DFT results

RuIr2Co (space group I-4m2)
functional: PBEsol
electronic density of states near the Fermi level (within about 0.4 eV): 1.234 states/eV per atom
Hill shear modulus: 211.1 GPa
aggregate Young's modulus Y (VRH): 527.5 GPa
elastic stiffness coefficient c11: 552.4 GPa
elastic stiffness coefficient c12: 253.9 GPa
elastic stiffness coefficient c13: 243.0 GPa

4H-CdBr2, 2D form, layer count 4
functional: r2SCAN+D4
calculated VBM–CBM gap: 3.59 eV
expt.: bulk CdBr2 (R-3m): band gap = 4.5 eV

orthorhombic WAlO4 (space group Cmmm), molybdenum-for-tungsten substitution, 1 in every 4 substituted
functional: HSE06
remark: doubtful: the cell's symmetry or starting geometry may have kept it from a lower structure
electronic density of states near the Fermi level (within about 0.4 eV): 0.027 states/eV per atom

Ba3SiS2O3 (space group R3m)
functional: r2SCAN
remark: doubtful: the cell and its end members may not have kept one structure
energy relative to the composition-weighted average of Ba3SiO5 and Ba3SiS5 in their P-43m forms: 2.529 meV/atom

trigonal CoAuCuSn3 (space group P-3m1)
functional: r2SCAN
V/N: 19.1 Å3/atom

TaCrAlC (space group P63mc), (10-10) surface, 10.3 Å film
functional: r2SCAN
remark: doubtful: the reference from which the result counts may be unsound
γ_surf: 2.54 J m-2

YPt2Ge (space group Pnma), Al substituting for Ge, 1 in 8
functional: HSE06
electronic density of states near the Fermi level (within about 0.4 eV): 0.274 states/eV per atom

tetragonal Ca2Pt3NiGe4 (space group P-4m2), neutral germanium vacancy (site 2 of 3), relative to the pure elements, supercell of 30 atoms
functional: r2SCAN+rVV10
remark: doubtful
defect formation energy: 1.15 eV